Calculated properties

* Pr3Au5In in Pmn21, slab: large: RPBE (remark: +1.42 eV and +1.97 eV on other faces) adsorption energy of H less that of O by RPBE 1.55 eV